Computed values

methylated amorphous SiO2 as a model for SiOCH, with 2.8 Si–CH3 nm⁻² and 1.4 OH nm⁻², reaction PhPO3H2 → C6H6O3P* + H* (by O-H scission, opening one of the surface's Si-O bonds; PhPO3H2 = phenylphosphonic acid), A = 1.45 nm², P = 10 Pa; transition-state theory on optB88-vdW//r²SCAN+rVV10 (remark: r2SCAN+rVV10 missed its lab check on sticking probabilities; a lower path may exist; one patch of a glass that a learned potential made; the product can fall back, so it assumes a further step that takes 1 s; the slab may have a lower form; with estimated vibrations); log10 of the net rate per site in s⁻¹, ignoring competing reactions (150 °C): -10.6; log10 of the net rate per site in s⁻¹, ignoring competing reactions (250 °C): -9.1; log10 of the net rate per site in s⁻¹, ignoring competing reactions (350 °C): -10.1; log10 of the net rate per site in s⁻¹, ignoring competing reactions (450 °C): -10.9
clean (100) surface of TiN, H2O adsorbed on a full inhibitor layer of butanal (bound by butanal → C4H7O* + ½ H2; 5.6 per nm²), supercell area of 1.78 nm²; transition-state theory on r²SCAN+rVV10 (remark: this method missed its lab check on layers' densities and losses; includes a rearrangement of the surface); Arrhenius activation energy of molecular desorption (250 °C): 1.00 eV; log10 of the prefactor of molecular desorption in s⁻¹ (250 °C): 17.0; log10 of the rate constant of molecular desorption in s⁻¹ (150 °C): 5.0; log10 of the rate constant of molecular desorption in s⁻¹ (250 °C): 7.3; log10 of the rate constant of molecular desorption in s⁻¹ (350 °C): 8.9; log10 of the rate constant of molecular desorption in s⁻¹ (450 °C): 10.0